{"compound": "Al₄Ni₃Pt", "space_group": "P4/mmm, #123", "system": "-4.5% uniaxial strain along [110], other dimensions held", "method": "DFT-PBEsol", "mean distance to the nearest neighbour [Å]": 2.429, "shortest distance from Al to its first shell of neighbours [Å]": 2.407, "longest distance from Al to its first shell of neighbours [Å]": 2.830}
{"compound": "ordered Na₀.₈Li₀.₂Br", "space_group": "I4/mmm, #139", "system": "+1% uniaxial strain along [001], other dimensions held", "method": "DFT-PBE", "mean distance to the nearest neighbour [Å]": 2.912, "shortest distance from Li to its first shell of neighbours [Å]": 2.827, "longest distance from Li to its first shell of neighbours [Å]": 2.983}
{"compound": "Mo₃W₂Nb", "space_group": "C2/m, #12", "system": "+1.6% biaxial strain in the (010) plane, other dimensions held", "method": "DFT-r2SCAN", "mean distance to the nearest neighbour [Å]": 2.768, "shortest distance from W to its first shell of neighbours [Å]": 2.753, "longest distance from W to its first shell of neighbours [Å]": 2.801}
{"compound": "ordered Sb₂S₁.₅Se₁.₅", "space_group": "P2/m, #10", "system": "on the lattice of In4S3Se3", "method": "r²SCAN+D3(BJ)", "mean distance to the nearest neighbour [Å]": 2.690, "mean distance from the Sb site to its 6 nearest neighbours [Å]": 2.793}
{"compound": "monoclinic HfO₂", "system": "+1.5% biaxial strain in the (100) plane", "method": "DFT-PBE", "remark": "doubtful", "mean distance to the nearest neighbour [Å]": 2.103, "shortest distance from Hf to its first shell of neighbours [Å]": 2.068, "longest distance from Hf to its first shell of neighbours [Å]": 2.306}
{"compound": "SnZrS₂Se₂", "space_group": "P3̄m1, #164", "system": "on the lattice of ZrTiS2Se2", "method": "PBE+D3(BJ)", "mean distance to the nearest neighbour [Å]": 2.595, "mean distance from the Sn site to its 6 nearest neighbours [Å]": 2.543}
{"compound": "Al₂LuYO₆", "space_group": "I4̄2m, #121", "system": "on the lattice of LaLuAl2O6", "method": "DFT (LDA)", "mean distance to the nearest neighbour [Å]": 1.970, "mean distance from the Y site to its 12 nearest neighbours [Å]": 2.631}
{"compound": "Ga2Se2Te", "system": "sheet, on the lattice of Sb2Se2Te", "method": "DFT-r2SCAN", "mean distance to the nearest neighbour [Å]": 2.721, "height between the outermost atoms [Å]": 5.880, "mean distance from the Ga site to its 6 nearest neighbours [Å]": 2.808}
{"compound": "PbCl₂", "system": "nanosheet, +0.5% uniaxial strain along a shortest lattice vector", "method": "DFT-PBEsol", "mean distance to the nearest neighbour [Å]": 2.895, "height between the outermost atoms [Å]": 2.986, "shortest distance from Cl to its first shell of neighbours [Å]": 2.895, "longest distance from Cl to its first shell of neighbours [Å]": 2.898}
{"compound": "ordered Sr₀.₅Ba₀.₅HfO₃", "space_group": "Cmmm, #65", "system": "on the lattice of SrBaTi2O6", "method": "DFT-PBE", "mean distance to the nearest neighbour [Å]": 2.155, "mean distance from the Hf site to its 6 nearest neighbours [Å]": 2.001}
{"compound": "Ga2AlInO6", "space_group": "R3", "system": "-3% biaxial strain in the (0001) plane, other dimensions held", "method": "DFT-PBE", "mean distance to the nearest neighbour [Å]": 1.913, "shortest distance from Ga to its first shell of neighbours [Å]": 1.911, "longest distance from Ga to its first shell of neighbours [Å]": 2.070}
{"compound": "ZnTiPt2", "space_group": "Fm-3m", "system": "on the lattice of LiTiPt2", "method": "DFT-PBE", "mean distance to the nearest neighbour [Å]": 2.666, "mean distance from the Zn site to its 8 nearest neighbours [Å]": 2.666}
{"compound": "Ge₂In₂STe₄", "space_group": "R3m, #160", "system": "on the lattice of Ge2Bi2STe4", "method": "rev-vdW-DF2", "mean distance to the nearest neighbour [Å]": 2.854, "mean distance from the In site to its 6 nearest neighbours [Å]": 3.037}
{"compound": "FeB-type TiSi", "space_group": "Pnma", "system": "+1.2% shear strain between [100] and [010]", "method": "DFT-PBE", "mean distance to the nearest neighbour [Å]": 2.485, "shortest distance from Si to its first shell of neighbours [Å]": 2.402, "longest distance from Si to its first shell of neighbours [Å]": 2.768}
{"compound": "PdTi₂Si₃", "space_group": "C222, #21", "system": "on the lattice of Ti2GeSi3", "method": "DFT-PBE", "mean distance to the nearest neighbour [Å]": 2.544, "mean distance from the Pd site to its 10 nearest neighbours [Å]": 2.722}
{"compound": "MgNaF₃", "space_group": "Pnma, #62", "system": "+2.25% biaxial strain in the (001) plane, other dimensions held", "method": "DFT-r2SCAN", "mean distance to the nearest neighbour [Å]": 2.062, "shortest distance from Mg to its first shell of neighbours [Å]": 1.995, "longest distance from Mg to its first shell of neighbours [Å]": 2.014}
{"compound": "ordered InSbS₀.₅Te₂.₅", "system": "nanosheet, on the lattice of Bi2Sb2STe5", "method": "DFT-PBE", "mean distance to the nearest neighbour [Å]": 2.849, "height between the outermost atoms [Å]": 7.316, "mean distance from the In site to its 6 nearest neighbours [Å]": 3.120}
{"compound": "ZrSe₂", "system": "nanosheet, +2.4% uniaxial strain along a shortest lattice vector", "method": "DFT-PBEsol", "mean distance to the nearest neighbour [Å]": 2.669, "height between the outermost atoms [Å]": 3.125, "shortest distance from Zr to its first shell of neighbours [Å]": 2.669, "longest distance from Zr to its first shell of neighbours [Å]": 2.688, "transverse strain in the plane [%]": -0.498}
{"compound": "MoVO₅", "space_group": "P4/n, #85", "system": "+1.2% shear strain between [001] and [110]", "method": "DFT-r2SCAN", "mean distance to the nearest neighbour [Å]": 1.724, "shortest distance from Mo to its first shell of neighbours [Å]": 1.768, "longest distance from Mo to its first shell of neighbours [Å]": 1.768}
{"compound": "8H-SiC", "space_group": "P63mc", "system": "-4.5% uniaxial strain along [0001], other dimensions held", "method": "DFT-r2SCAN", "mean distance to the nearest neighbour [Å]": 1.831, "shortest distance from C to its first shell of neighbours [Å]": 1.830, "longest distance from C to its first shell of neighbours [Å]": 1.869}
{"compound": "Sn₃ZnMn₂Sr₂", "space_group": "I4mm, #107", "system": "on the lattice of Sr2Mn2ZnBi3", "method": "DFT-PBEsol", "mean distance to the nearest neighbour [Å]": 2.916, "mean distance from the Sn site to its first shell of neighbours [Å]": 3.238}
{"compound": "Zn₂Cd₄S₃Se₃", "space_group": "P3m1, #156", "system": "+1.5% biaxial strain in the (0001) plane, other dimensions held", "method": "DFT-PBE", "mean distance to the nearest neighbour [Å]": 2.545, "shortest distance from S to its first shell of neighbours [Å]": 2.369, "longest distance from S to its first shell of neighbours [Å]": 2.591}
{"compound": "ordered Sn₀.₈₇₅Si₀.₁₂₅", "space_group": "Cm, #8", "system": "+1.5% biaxial strain in the (001) plane, other dimensions held", "method": "DFT-PBEsol", "mean distance to the nearest neighbour [Å]": 2.743, "shortest distance from Si to its first shell of neighbours [Å]": 2.661, "longest distance from Si to its first shell of neighbours [Å]": 2.711}
{"compound": "AsPS₃", "space_group": "C2/m, #12", "system": "on the lattice of AsPSe3", "method": "PBE+D3(BJ)", "mean distance to the nearest neighbour [Å]": 2.271, "mean distance from the S site to its 3 nearest neighbours [Å]": 2.457}
{"compound": "ScGaN2", "space_group": "R-3m", "system": "+1% biaxial strain in the (10-10) plane, other dimensions held", "method": "DFT-PBE", "mean distance to the nearest neighbour [Å]": 2.194, "shortest distance from N to its first shell of neighbours [Å]": 2.180, "longest distance from N to its first shell of neighbours [Å]": 2.241}
{"compound": "Ni₃TaGeSi₃", "space_group": "Pm, #6", "system": "+1.5% biaxial strain in the (001) plane, other dimensions held", "method": "DFT-PBEsol", "mean distance to the nearest neighbour [Å]": 2.375, "shortest distance from Ge to its first shell of neighbours [Å]": 2.464, "longest distance from Ge to its first shell of neighbours [Å]": 2.945}
{"compound": "SnPtS3Se", "system": "sheet, +6% uniaxial strain along a shortest lattice vector, other dimensions held", "method": "DFT-PBE", "mean distance to the nearest neighbour [Å]": 2.469, "height between the outermost atoms [Å]": 2.719, "shortest distance from Se to its first shell of neighbours [Å]": 2.546, "longest distance from Se to its first shell of neighbours [Å]": 2.718}
{"compound": "ordered Sc₀.₆Al₀.₄N", "space_group": "R3̄m, #166", "system": "-4.5% biaxial strain in the (0001) plane, other dimensions held", "method": "DFT-PBE", "mean distance to the nearest neighbour [Å]": 2.098, "shortest distance from Al to its first shell of neighbours [Å]": 2.033, "longest distance from Al to its first shell of neighbours [Å]": 2.055}
{"compound": "ordered NbAs₀.₁₂₅P₀.₈₇₅", "space_group": "C2, #5", "system": "+1.5% shear strain between [100] and [010]", "method": "DFT-PBE", "mean distance to the nearest neighbour [Å]": 2.534, "shortest distance from P to its first shell of neighbours [Å]": 2.514, "longest distance from P to its first shell of neighbours [Å]": 2.578}
{"compound": "VZr₂", "space_group": "P6̄m2, #187", "system": "on the lattice of Ti2V", "method": "DFT-PBEsol", "mean distance to the nearest neighbour [Å]": 2.605, "mean distance from the Zr site to its first shell of neighbours [Å]": 2.822}
{"compound": "TiSeTe", "system": "nanosheet, on the lattice of HfSeTe", "method": "DFT-PBEsol", "mean distance to the nearest neighbour [Å]": 2.636, "height between the outermost atoms [Å]": 3.067, "mean distance from the Ti site to its 6 nearest neighbours [Å]": 2.681}
{"compound": "Ni₃GeSi", "space_group": "Cmcm, #63", "system": "+1.5% shear strain between [001] and [100]", "method": "DFT-PBEsol", "mean distance to the nearest neighbour [Å]": 2.316, "shortest distance from Ni to its first shell of neighbours [Å]": 2.295, "longest distance from Ni to its first shell of neighbours [Å]": 2.631}